Computed values

compound, space group, method, result
Pd6Cu5P, Immm, r2SCAN, average QTAIM charge of Pd -0.20 e; average QTAIM charge of Cu 0.23 e; average QTAIM charge of P 0.08 e
Rb₂NaTiF₆ (rubidium sodium titanium fluoride), Immm, r2SCAN+U, average QTAIM charge of Rb 0.91 e; average QTAIM charge of Na 0.90 e; average QTAIM charge of Ti 2.19 e; average QTAIM charge of F -0.82 e
CrMnP₂ (chromium manganese phosphide), Pmc2₁, r2SCAN, average QTAIM charge of Cr 1.01 e; average QTAIM charge of Mn 0.87 e; average QTAIM charge of P -0.94 e
NaP₂ (sodium phosphide), C2/m, r2SCAN, average QTAIM charge of Na 0.83 e; average QTAIM charge of P -0.42 e
marcasite-type copper diselenide, -, r2SCAN, average QTAIM charge of Cu 0.53 e; average QTAIM charge of Se -0.27 e
La4YTe5, I4/m, r2SCAN+rVV10, average QTAIM charge of La 1.47 e; average QTAIM charge of Y 1.69 e; average QTAIM charge of Te -1.51 e
Fe₂Co₂NiIrAl₂, P-4m2, r2SCAN, average QTAIM charge of Fe 0.46 e; average QTAIM charge of Co -0.61 e; average QTAIM charge of Ni -1.19 e; average QTAIM charge of Ir -2.44 e; average QTAIM charge of Al 1.96 e
Sr₅Al₂Si₂N₈, Pbcn, r2SCAN, average QTAIM charge of Sr 1.47 e; average QTAIM charge of Al 2.44 e; average QTAIM charge of Si 3.09 e; average QTAIM charge of N -2.30 e
Ni-Rh compound NiRh, C2/m, r2SCAN, average QTAIM charge of Ni 0.17 e; average QTAIM charge of Rh -0.17 e
Ca-Pt-Au compound Ca₄Pt₂Au, R-3m, r2SCAN, average QTAIM charge of Ca 1.34 e; average QTAIM charge of Pt -2.06 e; average QTAIM charge of Au -1.23 e
La₂SbP, P4/mmm, r2SCAN+rVV10, average QTAIM charge of La 1.65 e; average QTAIM charge of Sb -1.56 e; average QTAIM charge of P -1.74 e
MgGa2TeS6, C2/c, r2SCAN, average QTAIM charge of Mg 1.70 e; average QTAIM charge of Ga 1.34 e; average QTAIM charge of Te 1.33 e; average QTAIM charge of S -0.95 e